Calculated properties

r2SCAN+SOC run on cubic NbNiCo4 (F-43m) finished: D(E) averaged from about 0.2 eV below to about 0.2 eV above EF = 1.212 states/eV per atom, largest local magnetic moment (spin contribution) = 1.617 μB, largest magnitude of the atomic orbital moment μL = 0.068 μB
HSE06 run on tetragonal Y2TeSe (P4mm), in the unit cell of In2TeSe finished: D(E) averaged from about 0.2 eV below to about 0.2 eV above EF = 0.437 states/eV per atom, average band velocity magnitude at EF = 5.282 10⁵ m/s
PBEsol run on orthorhombic Ni2CuIn (Pmmm) finished: D(E) averaged from about 0.2 eV below to about 0.2 eV above EF = 0.455 states/eV per atom, average band velocity magnitude at EF = 4.840 10⁵ m/s, GH = 53.47 GPa, isotropic Young's modulus in the Voigt–Reuss–Hill (VRH) scheme = 144.6 GPa, direction-averaged Drude plasma frequency = 5.210 eV, direction-averaged ρλ = 10.61 10⁻¹⁶ Ω m²
r2SCAN run on L12 TiPt3 (Pm-3m), +2% uniaxial strain along [111], other dimensions held finished: D(E) averaged from about 0.2 eV below to about 0.2 eV above EF = 0.367 states/eV per atom, average band velocity magnitude at EF = 2.710 10⁵ m/s, strain-induced change in total energy = 8.047 meV/atom, σ (uniaxial, tension positive) = 8.310 GPa
HSE06 run on Sc3Bi2Se (Immm) finished: D(E) averaged from about 0.2 eV below to about 0.2 eV above EF = 0.329 states/eV per atom
PBEsol run on tetragonal AgIn2 (P4/mmm) finished: D(E) averaged from about 0.2 eV below to about 0.2 eV above EF = 0.326 states/eV per atom, direction-averaged Drude plasma frequency = 7.354 eV, ωp (basal plane) = 7.631 eV, bare c-axis plasma frequency ωp,c = 6.766 eV, direction-averaged ρλ = 11.44 10⁻¹⁶ Ω m², in-plane ρ0 × λ (⊥ c) = 11.00 10⁻¹⁶ Ω m²
optB86b-vdW run on orthorhombic cobalt monosilicide (Pnma), uniaxial [010] strain of -0.5% finished: D(E) averaged from about 0.2 eV below to about 0.2 eV above EF = 0.594 states/eV per atom
r2SCAN+SOC run on MnP-type WP (Pnma), -2% uniaxial strain along [100] finished: D(E) averaged from about 0.2 eV below to about 0.2 eV above EF = 0.380 states/eV per atom, strain-induced change in total energy = 4.764 meV/atom, σ (uniaxial, tension positive) = -5.345 GPa
r2SCAN run on tetragonal CoNi2Cu (P4/mmm) finished: D(E) averaged from about 0.2 eV below to about 0.2 eV above EF = 0.711 states/eV per atom, average band velocity magnitude at EF = 3.994 10⁵ m/s, electron spin polarization in an energy window around EF = -61.12 %, largest local magnetic moment (spin contribution) = 2.006 μB
LDA run on trigonal Re2MoS5Te (P3m1) finished: D(E) averaged from about 0.2 eV below to about 0.2 eV above EF = 0.633 states/eV per atom, largest local magnetic moment (spin contribution) = 0.001 μB
PBEsol run on TiTa2Mo6 (P-31m) (remark: doubtful: the average over energy may be far from the value at the Fermi level itself, and can even change the other way) finished: D(E) averaged from about 0.2 eV below to about 0.2 eV above EF = 0.652 states/eV per atom
r2SCAN+SOC run on ZrPd2Cu (I4/mmm), on the lattice of ZrPd2Au finished: D(E) averaged from about 0.2 eV below to about 0.2 eV above EF = 0.410 states/eV per atom, average band velocity magnitude at EF = 5.071 10⁵ m/s
PBEsol run on GeSi3C3Sn (Amm2) finished: D(E) averaged from about 0.2 eV below to about 0.2 eV above EF = 0.109 states/eV per atom, GH = 83.02 GPa, isotropic Young's modulus in the Voigt–Reuss–Hill (VRH) scheme = 208.5 GPa, Poisson's ratio (Voigt–Reuss–Hill average) = 0.256, empirically predicted hardness HV = 12.54 GPa, speed of sound (longitudinal, polycrystalline) = 7.375 km s⁻¹
PBEsol run on orthorhombic CsRb3Cu2O4 (Amm2) finished: D(E) averaged from about 0.2 eV below to about 0.2 eV above EF = 0.769 states/eV per atom, electron spin polarization in an energy window around EF = -99.53 %, largest local magnetic moment (spin contribution) = 0.376 μB
rSCAN run on tetragonal MgTiZn6 (P4/mmm) finished: D(E) averaged from about 0.2 eV below to about 0.2 eV above EF = 0.572 states/eV per atom
HSE06 run on tetragonal platinum monoboride (I4/mmm) finished: D(E) averaged from about 0.2 eV below to about 0.2 eV above EF = 0.070 states/eV per atom
r2SCAN+rVV10 run on tetragonal InMnP (P4/nmm) finished: D(E) averaged from about 0.2 eV below to about 0.2 eV above EF = 0.888 states/eV per atom
OFR2 run on tetragonal Ti4CuZn (P4/mmm) finished: D(E) averaged from about 0.2 eV below to about 0.2 eV above EF = 0.798 states/eV per atom
PBEsol run on orthorhombic Sn2GeSi (Pmm2), 1 GPa finished: D(E) averaged from about 0.2 eV below to about 0.2 eV above EF = 0.066 states/eV per atom
r2SCAN run on hexagonal Nb3Co2Al3 (P-62m), in the unit cell of Nb3Co2In3 finished: D(E) averaged from about 0.2 eV below to about 0.2 eV above EF = 0.386 states/eV per atom, electron spin polarization in an energy window around EF = 7.46 %, largest local magnetic moment (spin contribution) = 1.300 μB
LDA run on hexagonal YGe2 (P6/mmm), in the unit cell of YSi2 finished: D(E) averaged from about 0.2 eV below to about 0.2 eV above EF = 0.531 states/eV per atom, average band velocity magnitude at EF = 7.295 10⁵ m/s
HISS run on monoclinic Zn3Al (C2/m), biaxially strained by -1% in the (010) plane finished: D(E) averaged from about 0.2 eV below to about 0.2 eV above EF = 0.240 states/eV per atom, average band velocity magnitude at EF = 15.07 10⁵ m/s
LDA run on D022 vanadium trialuminide, biaxially strained by +0.5% in the (110) plane finished: D(E) averaged from about 0.2 eV below to about 0.2 eV above EF = 0.245 states/eV per atom, average band velocity magnitude at EF = 2.054 10⁵ m/s, strain-induced change in total energy = 0.744 meV/atom, half-trace of the in-plane stress tensor (compression negative) = 1.700 GPa
r2SCAN+rVV10 run on tetragonal Ti2Ru (I4/mmm) finished: D(E) averaged from about 0.2 eV below to about 0.2 eV above EF = 0.972 states/eV per atom, average band velocity magnitude at EF = 3.153 10⁵ m/s, total-energy difference E − E_P4/mmm = -9.35 meV/atom
HSE06 run on tetragonal Ce2NBi (P4/nmm) finished: D(E) averaged from about 0.2 eV below to about 0.2 eV above EF = 0.478 states/eV per atom, electron spin polarization in an energy window around EF = 88.69 %, largest local magnetic moment (spin contribution) = 0.928 μB
BLYP run on trigonal LuMn2O6 (P-31m) finished: D(E) averaged from about 0.2 eV below to about 0.2 eV above EF = 0.490 states/eV per atom, electron spin polarization in an energy window around EF = 100 %, largest local magnetic moment (spin contribution) = 2.355 μB
LDA run on rock-salt titanium carbide (Fm-3m), +1.5% strain along [001], no Poisson relaxation finished: D(E) averaged from about 0.2 eV below to about 0.2 eV above EF = 0.147 states/eV per atom, strain-induced change in total energy = 3.807 meV/atom, σ (uniaxial, tension positive) = 8.209 GPa
vdW-DF2 run on NbTiGe (I4/mmm) finished: D(E) averaged from about 0.2 eV below to about 0.2 eV above EF = 0.673 states/eV per atom
vdW-DF3-opt2 run on hexagonal Nb2Si (P63/mmc), in the unit cell of Hf2Si finished: D(E) averaged from about 0.2 eV below to about 0.2 eV above EF = 0.947 states/eV per atom
PBEsol run on tetragonal Cu2NiIn (P4/mmm) finished: D(E) averaged from about 0.2 eV below to about 0.2 eV above EF = 0.485 states/eV per atom, average band velocity magnitude at EF = 5.883 10⁵ m/s, GH = 51.28 GPa, isotropic Young's modulus in the Voigt–Reuss–Hill (VRH) scheme = 138.0 GPa, C11 = 186.5 GPa, C12 = 144.0 GPa
r2SCAN run on tetragonal SrZn2InGa (I4mm) finished: D(E) averaged from about 0.2 eV below to about 0.2 eV above EF = 0.320 states/eV per atom, direction-averaged Drude plasma frequency = 5.784 eV, ωp (basal plane) = 5.536 eV, bare c-axis plasma frequency ωp,c = 6.250 eV, direction-averaged ρλ = 14.19 10⁻¹⁶ Ω m², in-plane ρ0 × λ (⊥ c) = 14.79 10⁻¹⁶ Ω m²
HSE12 run on orthorhombic RuRhPtAl3 (Amm2), biaxially strained by +3% in the (001) plane finished: D(E) averaged from about 0.2 eV below to about 0.2 eV above EF = 0.153 states/eV per atom, strain-induced change in total energy = 28.42 meV/atom, half-trace of the in-plane stress tensor (compression negative) = 10.67 GPa